[hybrid DFT (HSE06)] benitoite-type BaSi4O9: calculated bandgap energy = 6.19 eV
[r²SCAN0] SrSc7In7TiF48 in P1: formation enthalpy = -3.68 eV per atom
[DFT (r2SCAN)] Ti6SiN4(130) surface in Cmcm: E_surf = 1.56 J/m^2
[DFT-PBEsol] TiNi5Pt5ZnAl8 in I-4m2: net spin moment = 0.00 Bohr magnetons per atom
[DFT (r2SCAN)] Ag2Cd2InV3O12 in Cc: D_calc = 5.51 g/cm³, signed distance to the hull of all other phases (positive above) = 4 meV atom⁻¹, cohesive energy Ec = 4.83 eV per atom
[r²SCAN+rVV10] silver (Ag) in P4_132: formation enthalpy = 0.06 eV per atom
[DFT (r2SCAN)] AcCoAl in C2/m: D_calc = 7.62 g/cm³, signed distance to the hull of all other phases (positive above) = 176 meV atom⁻¹, cohesive energy Ec = 4.14 eV per atom
[r²SCAN+rVV10] D022 TaAl3 in I4/mmm: G = 117 GPa, Young's modulus of elasticity = 276 GPa
[r²SCAN+U] Sr3Ca3Mn5TiO18 in I-4: site magnetic moment (max.) = 2.53 Bohr magnetons, net magnetization = 0.11 T, energetic preference for ferromagnetism over the lowest-lying alternative ordering = -42 meV per magnetic atom
[r²SCAN+rVV10] Ta4SiTe4 in P4/m, non-spin-polarized: formation enthalpy = -0.56 eV per atom
[r²SCANh] RhTa7Nb7ReO40 in Cm: calculated bandgap energy = 2.64 eV
[GW (G0W0 from r²SCAN)] Nd6Dy9H4O15F11 in Cm, start: r²SCAN (remark: 4f levels left out): calculated bandgap energy = 6.40 eV
[DFT (r2SCAN)] Co14Ni in P4_2/mnm: G = 68 GPa, Young's modulus of elasticity = 183 GPa
[hybrid DFT (HSE06)] wurtzite silicon carbide: calculated minimum direct energy gap = 5.06 eV, D_calc = 3.24 g/cm³, signed distance to the hull of all other phases (positive above) = -273 meV atom⁻¹; vs expt.: density = 3.2 g/cm³ (2H wurtzite, single crystal, X-ray density, X-ray diffraction); SiC (3C, F-43m): smallest direct gap = 6.0 eV (298 K)
[r²SCAN+rVV10] LiAgF6 in P-31c: compression modulus = 19 GPa
[G0W0 from r²SCAN] LiMgCdGaO4 in P2/m: calculated direct–fundamental quasiparticle gap difference (G₀W₀, electron–hole interaction neglected) = 0.25 eV
[hybrid DFT (HSE06)] InAl3N4 in P-43m: calculated bandgap energy = 3.75 eV
[r²SCAN+rVV10] BaThSbS in R3m: G = 33 GPa, Young's modulus of elasticity = 85 GPa
[DFT (r2SCAN)] NiSi4B28As30 in R3m: calculated bandgap energy = 0.79 eV
[DFT (r2SCAN)] Ca2PbSnSi2O10 in P2_1: compression modulus = 98 GPa
[DFT (r2SCAN)] Rb2Rh2Cu4P5 in I4/mmm: compression modulus = 56 GPa
[DFT (r2SCAN)] LiWMoAl2B2 in Cmcm: formation enthalpy = -0.33 eV per atom
[DFT (r2SCAN)] HfTa2Co2CuInSn2(001) surface in Imm2, non-spin-polarized (remark: may be polar): E_surf = 2.24 J/m^2
[DFT (r2SCAN)] Y3Ir3Si in C2/m: cell volume per atom = 20.3 Å³ per atom